Simulation summary

r²SCAN+rVV10 run on K₃NaSn₄S₆ [Cm, no. 8] finished: volumetric mass density = 3.40 g/cm3, cohesion energy = 3.52 eV/atom
r²SCAN+rVV10 run on Ca₃YTe₄ [Cmmm, no. 65] finished: volumetric mass density = 4.84 g/cm3, energy above the convex hull of competing phases = 21 meV/atom, cohesion energy = 4.44 eV/atom, density of states at the Fermi energy = 0.28 per eV per atom
r²SCAN+rVV10 run on NaCa₂Y₂AsS₄ [C2/m, no. 12] finished: volumetric mass density = 3.50 g/cm3, energy above the convex hull of competing phases = 36 meV/atom, cohesion energy = 5.15 eV/atom
r²SCAN run on TeI2 [Pnnm] finished: volumetric mass density = 5.00 g/cm3, energy above the convex hull of competing phases = 74 meV/atom, cohesion energy = 1.64 eV/atom
r²SCAN+U run on ZnMn₃O₄ [I4̄2m, no. 121] finished: volumetric mass density = 4.74 g/cm3, energy above the convex hull of competing phases = 17 meV/atom
r²SCAN run on Ta₅W₂Mo₂B₂ [Cmmm, no. 65] finished: volumetric mass density = 15.29 g/cm3, energy above the convex hull of competing phases = 30 meV/atom, cohesion energy = 7.62 eV/atom, density of states at the Fermi energy = 0.44 per eV per atom
r²SCAN+rVV10 run on AcSb [Fm3̄m, no. 225] finished: volumetric mass density = 7.46 g/cm3, energy above the convex hull of competing phases = -331 meV/atom, cohesion energy = 4.82 eV/atom
r²SCAN+rVV10 run on InGa₂Se₄ [Cc, no. 9] finished: volumetric mass density = 4.98 g/cm3, energy above the convex hull of competing phases = 36 meV/atom, cohesion energy = 3.43 eV/atom
r²SCAN run on Al₆WO₁₂ [R3̄, no. 148] finished: volumetric mass density = 5.20 g/cm3, energy above the convex hull of competing phases = 137 meV/atom, cohesion energy = 6.31 eV/atom
PBEsol run on Li₂Au [Fm3̄m, no. 225] finished: volumetric mass density = 6.26 g/cm3, energy above the convex hull of competing phases = 191 meV/atom, density of states at the Fermi energy = 0.53 per eV per atom
r²SCAN+rVV10 run on Bi5Se8 [F-43m] finished: volumetric mass density = 6.48 g/cm3, energy above the convex hull of competing phases = 113 meV/atom, cohesion energy = 2.93 eV/atom, density of states at the Fermi energy = 0.38 per eV per atom
r²SCAN run on Ti₆Os₅Cd [P4/mmm, no. 123] finished: volumetric mass density = 12.27 g/cm3, energy above the convex hull of competing phases = 27 meV/atom, cohesion energy = 6.47 eV/atom, density of states at the Fermi energy = 0.37 per eV per atom